DFT results

With DFT-r2SCAN, we obtain for the Ba3Al5(0001) surface (space group P6_3/mmc) (outermost layer a half layer of Ba, subsurface Al) a surface formation energy of 0.45 J/m^2.

Calculations on the TiIrSi(001) surface (space group Pnma) (outermost layer Ti, subsurface Si) with DFT-r2SCAN yield a surface formation energy of 2.66 J/m^2.

Calculations on the (110) surface of Zn4B6O12Te (space group I-43m) (ending in half a plane of B over 2 O) with DFT-r2SCAN yield a surface formation energy of 1.31 J/m^2.

Calculations on the (10-11) surface of Sr6YRh(BO3)6 (space group R-3) (ending in half a plane of YO2 over B) with DFT-r2SCAN yield a surface formation energy of 1.67 J/m^2.

Calculations on the AgMgAlF6(10-10) surface (space group P-31c) (outermost layer a half layer of Ag, subsurface 2 F) with DFT-r2SCAN yield a surface formation energy of 0.84 J/m^2.

Calculations on the ThCr2Si2-type SrPd2Sb2(001) surface (space group I4/mmm) (outermost layer a half layer of Sr, subsurface Sb) with DFT-r2SCAN yield a surface formation energy of 0.76 J/m^2.

With r2SCAN+U+rVV10, we obtain for the CrF5(010) surface (space group Pbcm) (outermost layer a half layer of F, subsurface F) a surface formation energy of 0.24 J/m^2.

With DFT-r2SCAN, we obtain for the Sr4BiO6(11-20) surface (space group R-3c) (outermost layer a half layer of Sr2Bi2, subsurface 2 O) a surface formation energy of 0.57 J/m^2.

With DFT-r2SCAN, we obtain for the (112) surface of Ag6SiO4(SO4) (space group I41/amd) (ending in Ag over AgO) a surface formation energy of 0.57 J/m^2.

With r2SCAN+rVV10, we obtain for the CsGdSiS4(011) surface (space group P2_12_12_1) (outermost layer a half layer of S, subsurface a half layer of Gd, S, Si, a half layer of S and S) a surface formation energy of 0.39 J/m^2.

With r2SCAN+rVV10, we obtain for the BaYCuSe3(130) surface (space group Cmcm) (outermost layer Cu, subsurface Ba) a surface formation energy of 0.59 J/m^2.

With DFT-r2SCAN, we obtain for the (001) surface of HfNiZn5 (space group P4/mmm) (ending in half a plane of Ni over 2 Zn) a surface formation energy of 1.51 J/m^2.

Calculations on the Ni3PtSi4(012) surface (space group P2_1/m) (outermost layer 4 Si, subsurface Ni3Pt) with DFT-r2SCAN yield a surface formation energy of 1.56 J/m^2.

With r2SCAN+rVV10, we obtain for the Na2AuBi(100) surface (space group Cmcm) (outermost layer Na, subsurface AuBi) a surface formation energy of 0.38 J/m^2.

Calculations on the Mg4B6O13(110) surface (space group I-43m) (outermost layer a half layer of B, subsurface 2 O) with DFT-r2SCAN yield a surface formation energy of 1.37 J/m^2.

Calculations on the LaBiIn2Se4(100) surface (space group P2/m) (outermost layer a half layer of BiIn, subsurface Se) with r2SCAN+rVV10 yield a surface formation energy of 0.37 J/m^2.

With DFT-r2SCAN, we obtain for the (001) surface of RbHg2 (space group Imma) (ending in 2 Hg over Rb) a surface formation energy of 0.30 J/m^2.

Calculations on the (010) surface of Y2CrS4 (space group Pca21) (ending in S (out of YCrS3) over YCrS2 (out of YCrS3) and Y) with DFT-r2SCAN yield a surface formation energy of 0.72 J/m^2.

Calculations on the Y3Si(001) surface (space group Pnma) (outermost layer 2 Y, subsurface Y) with DFT-r2SCAN yield a surface formation energy of 1.25 J/m^2.

With DFT-r2SCAN, we obtain for the BaSn2(10-11) surface (space group P-3m1) (outermost layer Sn, subsurface Ba) a surface formation energy of 0.55 J/m^2.

With DFT-r2SCAN, we obtain for the BaMn2P2(101) surface (space group I4/mmm) (outermost layer P, subsurface Mn) a surface formation energy of 1.00 J/m^2.

With DFT-r2SCAN, we obtain for the sulvanite Cu3NbS4(110) surface (outermost layer a half layer of Cu2S2, subsurface CuNbS2) a surface formation energy of 0.65 J/m^2.

Calculations on the BaAl2Se4(110) surface (space group P4/nbm) (outermost layer a half layer of Ba, subsurface Se) with r2SCAN+rVV10 yield a surface formation energy of 0.52 J/m^2.

With DFT-r2SCAN, we obtain for the B2 W0.5Mo0.5(110) surface (outermost layer WMo, subsurface WMo) a surface formation energy of 3.28 J/m^2.

Calculations on the ZrCuGe2(112) surface (space group P4/nmm) (outermost layer Ge, subsurface Zr2Cu2Ge2) with DFT-r2SCAN yield a surface formation energy of 1.54 J/m^2.

Calculations on the (0001) surface of CaIn2P2 (space group P63/mmc) (ending in In over P) with DFT-r2SCAN yield a surface formation energy of 1.03 J/m^2.

With DFT-r2SCAN, we obtain for the InAl11O17(0001) surface (space group P6_3/mmc) (outermost layer a half layer of InO, subsurface Al) a surface formation energy of 1.09 J/m^2.

Calculations on the (0001) surface of Zr5NiSb3 (space group P63/mcm) (ending in half a plane of Zr2Ni over Zr3Sb3) with DFT-r2SCAN yield a surface formation energy of 1.42 J/m^2.

Calculations on the C10H8Cl2N2OPb(101) surface (space group C2) (outermost layer H, subsurface H and HCl) with r2SCAN+rVV10 yield a surface formation energy of 0.17 J/m^2.

With DFT-r2SCAN, we obtain for the Tl6TeO6(11-20) surface (space group R-3) (outermost layer Tl, subsurface O) a surface formation energy of 0.19 J/m^2.

With DFT-r2SCAN, we obtain for a (001)-oriented surface of phase Egg (AlSiO3(OH)) (outermost layer O, subsurface SiH) a surface formation energy of 1.58 J/m^2.

With DFT-r2SCAN, we obtain for the Hf5NbC6(10-1) surface (space group C2/m) (outermost layer Hf5NbC6, subsurface Hf5NbC6) a surface formation energy of 1.77 J/m^2.